Computed values

O atom loss from gaseous P(O)H2 to form PH2 / r²SCAN-D4//ωB97X-D3(BJ) (remark: not checked against measurements) / 0 K bond dissociation energy 4.76 eV
parallel-plate capacitor of wurtzite-type Al0.67Sc0.33N(0001) with both Mo(110) plates grounded, 8 cation planes thick, ordered alloy with zigzag chains of the rarer cation, bcc Mo strained to fit the film, abrupt single-domain model, with 1 N added for each outermost cation at its top interface, polarized away from the top interface / r²SCAN+rVV10 (remark: not checked against measurements) / average out-of-plane polar cation–anion displacement in the bulk 0.50 Å
low-density amorphous InGaZnO4 (5.24 g/cm³), O atom (bonded to 1 In and 2 Ga; 4.00 Å from the defect) at interstitial H (charge +1; as a hydroxyl; nearest metals Ga at 2.4 Å, Zn at 2.5 Å, Ga at 2.7 Å, Ga at 3.4 Å and Zn at 3.5 Å) / r²SCAN (remark: such values missed their lab check; a learned potential made the glass) / C_Q(¹⁷O) 5.33 MHz / η (EFG) 0.45
α-cristobalite SiO2(101) with 4.9 Q³ silanols per nm², reaction BuSH → SBu* + H* (by S-H scission, opening one of the surface's Si-O bonds; BuSH = butanethiol), 1.63 nm² cell / r²SCAN+rVV10 / H-O distance of the bond formed in the reaction, in the product geometry 0.97 Å / S-Si distance of the bond formed in the reaction, in the product geometry 2.17 Å
wurtzite BeO alloyed with Mg at 8.33% of the cation sites, stress-free, one quasi-random Be44Mg4O48 cell / r²SCAN+rVV10 (remark: not checked against measurements) / static k value perpendicular to the c-axis at fixed strain 6.95 / c-axis static dielectric constant, strain-clamped 7.97 / high-frequency dielectric constant perpendicular to the c axis 2.94 / optical dielectric constant along the c-axis 3.00
aqueous reaction HF + H9N3O2Si3 (SMILES O[Si]1(O)N[SiH2]N[SiH2]N1) → SiF(OH)2(NHSiH2NHSiH2NH2), undissociated molecules at 1 mol/L in pure water, no explicit solvent / ωB97M-V/C-PCM//B3LYP-D4 (remark: checked against only a few measurements) / Gibbs free energy of reaction at 25 °C -71.4 kJ mol⁻¹
freestanding HfO2 membrane with (001) faces and 6 cation layers, derived from the monoclinic P21/c polymorph, 2×1 cell, bare, doped with 1 Si for Hf per 53 Å² cell, dopants in the outermost cation layer / LDA on r²SCAN+rVV10 geometries (remark: not checked against measurements; includes a lasting rearrangement of the host) / silicon doping energy ΔE for film + SiO2 (α-cristobalite) → doped film + HfO2 (monoclinic) -0.532 eV per Si / change in vacuum-level discontinuity on dopant incorporation (surface near the dopants minus remote surface) 0.75 eV
an interstitial O2 molecule in amorphous In-Ga-Zn oxide (In:Ga:Zn = 5:1:6), at a site beside a void where it rests at charge 0 as a triplet O2 molecule, with O bonded to Zn at 2.33 Å, and O bonded to In at 2.56 Å, Fermi level at the conduction band minimum, against O2 gas / r²SCAN (remark: a learned potential made the glass; not checked against measurements, and a related check on crystals missed; without dispersion; one site in one model) / defect formation energy E^f[X^q] for q = 0 0.96 eV / defect formation energy E^f[X^q] for q = -2 0.42 eV